Computed values

bixbyite In₂O₃, point defect Cd_In, charge 0, spin 1/2, on the In site with 6 O at a mean 2.19 Å, about C2 symmetry, nucleus: In with 6 O at 2.14 to 2.23 Å, 4.33 Å from the atom with the most spin, mean of 2 alike by PBEsol on HSE06 geometries (remark: the isotropic part lacks core polarization) => Fermi contact hyperfine parameter a of ¹¹⁵In -29.1 MHz, ¹¹⁵In anisotropic HF coupling A_aniso (A∥ = A_iso + 2A_aniso) -0.47 MHz
amorphous indium gallium zinc oxide with an atomic ratio of In:Ga:Zn = 1:4:1, O atom (bonded to 2 Ga and 1 Zn at 1.80 to 1.98 Å), quenched, defect-free, sample ID 3 by r2SCAN with semicore states (remark: such values missed their lab check; a learned potential made the glass) => NQCC C_Q for ¹⁷O -4.89 MHz
monoclinic ZrO2 in P21/c, C on O's site next to La on Zr's site, charge 0, spin 1/2, on the O site with 4 Zr at a mean 2.21 Å, about C1 symmetry, nucleus: C with 1 O at 1.39 Å, 3 Zr at 2.15 to 2.54 Å and 1 La at 2.57 Å, part of the defect and with the most spin by HSE06 hybrid DFT => principal ¹³C hyperfine coupling constant of smallest magnitude -14.9 MHz, intermediate-magnitude principal value of the ¹³C hyperfine tensor -19.7 MHz, ¹³C hyperfine tensor eigenvalue with the largest absolute value 144 MHz, core-polarization correction to the ¹³C Fermi-contact hyperfine coupling -61.1 MHz
bond scission in AlI₃* yielding AlI₂* + I* on Al-terminated Al₃Ta(110) after adsorption of an additional 17.2 Al atoms nm⁻², 1.4 nm² of surface per periodic cell by optB88-vdW//rev-vdW-DF2 (remark: the same calculation in rev-vdW-DF2 missed its lab check on clean surfaces' barriers) => barrier height from the adsorbed reactant to the transition state 0.08 eV, apparent activation energy relative to the gas-phase reactant -1.58 eV, coverage-induced shift of the transition-state energy from its clean-surface value, both relative to the gas phase 0.74 eV